With r²SCAN+rVV10, we obtain for the reaction Si-CH3 + CH3OH → Si-OCH3 + CH4 of one molecule with one Si-CH3 bond in porous OSG low-k dielectric (SiCOH) with Si:CH3 = 3:2 (represented by Si27C18O45H54) (for one representative 1.84 Å Si–C bond, attacked Si coordinated by 3 O and 1 C, leaving C by 3 H and 1 Si, at 111°, 111° and 111° to the breaking bond) (remark: not checked against measurements; the glass is a bond-switching model) an E(pre-reaction complex) − E(empty glass) − E(free molecule) of -0.48 eV.
With r²SCAN on r²SCAN+rVV10 geometries, we obtain for the reaction Ge-Se + HF → Ge-F + H-Se of one molecule with one Ge-Se bond in a-GeSe (for one 2.55 Å Ge–Se bond chosen for its low-energy transition state, attacked Ge coordinated by 2 Se, leaving Se by 2 Ge, Ge–Se–Ge angle 107°) (remark: not checked against measurements; a learned potential made the glass) an E(pre-reaction complex) − E(empty glass) − E(free molecule) of -0.21 eV.
With r²SCAN+rVV10, we obtain for the reaction Sr-O + H2 → Sr-H + H-O of one molecule with one Sr-O bond in amorphous SrTiO3 (at one 2.48 Å bond picked as typical, with the attacked Sr bonded to 6 O, and the leaving O to 1 Ti and 3 Sr at angles of 99°, 110° and 149° to the bond) (remark: not checked against measurements; a learned potential made the glass; other bonds change too; the search is unsure in glasses with a metal) an E(pre-reaction complex) − E(empty glass) − E(free molecule) of 0.52 eV.
Calculations on the reaction Al-O + H2 → Al-H + H-O of one molecule with one Al-O bond in a-Zr2Al2O7 (single representative site, bond length 2.08 Å, nearest neighbors 5 O for the attacked Al and 2 Al and 2 Zr for the leaving O, whose other bonds lie at 91°, 94° and 109° to the breaking bond) with r²SCAN+rVV10 (remark: not checked against measurements; a learned potential made the glass; the search is unsure in glasses with a metal) yield an E(pre-reaction complex) − E(empty glass) − E(free molecule) of 0.99 eV.